DFT results

r²SCAN+rVV10 run on organosilicate glass (SiCOH) with CH3/Si = 1/3 (Si30C10O55H30 model), reaction Si-O + H2 → Si-H + H-O of one molecule with one Si-O bond, final state, one representative site with initial d(Si–O) = 1.6 Å and ∠Si–O–Si = 164°, attacked Si neighbors 4 O, leaving O neighbors 2 Si (remark: the glass is a bond-switching model) finished: Bader charge of the attacked Si = 3.13 e, Bader charge of the leaving O = -1.47 e, Bader charge of the molecule's attacking H = -0.65 e, Bader charge of the transferred H = 0.65 e
transition-state theory on optB88-vdW//r²SCAN+rVV10 run on amorphous SiO2 surface bearing 4.1 OH groups per nm², MoOCl4 adsorbed on a full inhibitor layer of trimethoxy(propyl)silane (bound by Si(nPr)(OMe)3 + H* → SiC5H13O2* + CH4O; 2.8 per nm²), surface cell area 1.45 nm² (remark: not checked against measurements; one patch of a glass that a learned potential made; the slab has a lower form; with estimated vibrations) finished: log10 of the rate constant of molecular desorption in s⁻¹ (250 °C) = 11.5, log10 of the rate constant of molecular desorption in s⁻¹ (400 °C) = 12.7
DFT (PBEsol) run on lone silicon adatom on otherwise adsorbate-free β-Si3N4(0001) (remark: the same calculation in r2SCAN+rVV10 missed its lab check on barriers; the adatom is metastable, as it's lower once it enters or rearranges the surface; it may sink or react before it hops; the surface is metastable, as it has a lower form) finished: hopping diffusion barrier in the easiest direction = 1.284 eV
RPBE run on hexagonal cobalt metal (space group P6_3/mmc), fluorine interstitial at an ⟨a⟩ edge dislocation with (0001) glide plane, b = 1/3⟨11-20⟩, line direction ⟨1-100⟩, slip plane (0001), one defect per 8.7 Å of dislocation line (remark: the same calculation in r2SCAN missed its lab check in other metals) finished: binding energy to the dislocation (positive if they attract) = 1.30 eV
ωB97M-V//ωB97X-D3(BJ) run on gas-phase DEA reaction AsCl2Br + e⁻ → AsClBr⁻ + Cl (remark: not checked against measurements; a ground state's spin is unsure) finished: thermochemical threshold energy at 0 K = 1.28 eV
LDA on r²SCAN geometries run on Pt (space group Fm-3m), slip by 1/6[11-2] on (111), under 2% tensile biaxial strain in the plane (remark: not checked against measurements) finished: unstable stacking fault energy (relaxed only along the normal) = 430 mJ/m², fault energy after the whole slip (relaxed only along the normal) = 400 mJ/m²
r²SCAN-D4//ωB97X-D3(BJ) run on process Si(O)H2(g) + e⁻ → SiH2(g) + O⁺(g) + 2e⁻ (remark: not checked against measurements) finished: thermochemical threshold energy at 0 K = 20.13 eV
ωB97M-V/SMD//B3LYP-D4 run on second transition structure in the reaction where the H2F3⁻ anion cleaves the Si–N bond of Si(NH2)2F–NHSiH3 (a molecular model of silicon nitride) in water, 3 further explicit waters, etchant at 1 mol/L, associative path; at this point: H transfer finished: Si-N Wiberg bond order (bond to the leaving group) = 0.80, intrinsic atomic orbital charge on the central Si = 1.88 e, intrinsic atomic orbital charge on the leaving N = -1.19 e
ωB97M-V//r²SCAN+rVV10 run on amorphous Al2O3 surface bearing 7.2 OH groups per nm², reaction O-H* + Si(nPr)Cl3 → O-Si(nPr)Cl2* + HCl (Si(nPr)Cl3 = trichloro(propyl)silane), surface cell area 1.11 nm² (remark: not checked against measurements; one patch of a glass that a learned potential made; other bonds change too; the slab has a lower form) finished: reaction energy (from the separated reactants to the adsorbed products) = -1.53 eV, reaction energy (from the separated reactants to the separated products) = -1.11 eV, desorption energy of the gaseous product = 0.41 eV
RPBE run on individual Cu atom on an uncovered RuO2(110) substrate (remark: the same calculation in r2SCAN+rVV10 missed its lab check on metal adatoms; the slab's magnetism may be an artefact) finished: adsorption energy from the free atom (negative if bound) = -1.765 eV
DD-r²SCAN run on diamond cubic Si (space group Fd-3m), B on Si's site next to interstitial Fe, in its lowest form at each charge finished: transition level above valence band (+1/0) = 0.01 eV, pressure coefficient of the transition level's height above the valence band (+1/0) = -14 meV/GPa, pressure coefficient of the transition level's depth below the conduction band (+1/0) = -3 meV/GPa
DD-PBE0 on HSE06 geometries run on 3C-carborundum (space group F-43m), H interstitial (H_i), 3C polytype, charge 0, spin 1/2, about Cs symmetry, nucleus: C with 4 Si at 1.87 to 1.89 Å, 4.42 Å from the atom with the most spin, mean of 3 alike (remark: this charge is never the stable one; the cell is far too small for this state) finished: isotropic ¹³C hyperfine coupling a = 30.6 MHz, axial ¹³C hyperfine coupling b (A∥ = a + 2b) = 0.27 MHz, net spin on the atom (in its Voronoi cell) = 0.007 electrons
HSE06 on r²SCAN geometries run on InGaZnO4 (amorphous, low density, 4.75 g/cm³), O atom (bonded to 2 In and 1 Ga; 2.65 Å from the defect) at an O vacancy (charge +2; the missing O was bonded to 1 In, 1 Ga and 1 Zn; nearest metals In at 2.3 Å, Zn at 2.4 Å, Ga at 2.7 Å, Zn at 2.9 Å and Zn at 3.5 Å) (remark: such values missed their lab check; a learned potential made the glass; includes a lasting rearrangement of the glass; the sign means little, as η is near 1) finished: quadrupole coupling C_Q of ¹⁷O = -3.86 MHz
r²SCAN+rVV10 run on free-standing (001) slab of polar orthorhombic (Pca21) Hf0.5Zr0.5O2 with 4 cation layers, polar c axis, alternating Hf/Zr planes, (1×2) surface cell, 1 O²⁻ added to the positive face and as many removed from the negative face per 53 Å² (remark: not checked against measurements; it may have no barrier to the lower form; only metastable; the k-mesh can miss a band edge) finished: electron affinity (from the bulk band edge, polarization's positive face) = 3.84 eV, electron affinity (from the bulk band edge, polarization's negative face) = 3.12 eV
PBEsol on rescaled r²SCAN geometries run on hexagonal molybdenum monophosphide (space group P-6m2), unsupported nanowire of diameter 1.18 nm with its axis along [0001], made, 24 atoms per unit cell, composition Mo12P12 (remark: this method missed its lab check on elements' work functions) finished: work function = 4.73 eV
RPBE on rescaled r²SCAN geometries run on orthorhombic rhodium monosilicide (space group Pnma), O diffusing interstitially (remark: not checked against measurements) finished: migration barrier for diffusion in three dimensions (without zero-point energy) = 1.38 eV, migration barrier for diffusion in three dimensions (with zero-point energy from r2SCAN) = 1.35 eV